[DD-r²SCAN] cubic BAs (space group F-43m), Cr on B's site, net spin 3 μB at charge 0 and 4 μB at charge -1: offset ΔQ of the potential energy curve minima for charge states 0 and -1 = 2.40 amu^½ Å, peak atomic displacement for the 0/-1 charge-state pair = 0.17 Å
[HISS] bixbyite indium(III) oxide, substitutional Zn impurity at the In site, In site surrounded by 6 O atoms averaging 2.19 Å away, m_tot(q = 0) = 1 μB, m_tot(q = -1) = 0 μB, q = 0 not in its ground-state configuration (remark: the same atoms are lower as another defect): offset ΔQ of the potential energy curve minima for charge states 0 and -1 = 3.39 amu^½ Å, peak atomic displacement for the 0/-1 charge-state pair = 0.29 Å
[HISS] anatase TiO2 (space group I41/amd), Mg on Ti's site, net spin 1 μB at charge +1 and 0 μB at charge 0 (remark: the same atoms are lower as another defect): offset ΔQ of the potential energy curve minima for charge states +1 and 0 = 2.72 amu^½ Å, peak atomic displacement for the +1/0 charge-state pair = 0.23 Å
[DFT-HSE06] N_O near the interface of the SiO2-capped polar faces of Al0.25Ga0.75N, 1.2 Å from the N-face Al0.25Ga0.75N (000-1) interface (interface 2) into the amorphous SiO2, bonded to 2 Si (remark: one site in one model; includes a wider rearrangement of the stack; not converged with the cell's size; this method missed its lab check; includes rebonding): total mass-weighted displacement, +1/-1 = 12.2 amu^½ Å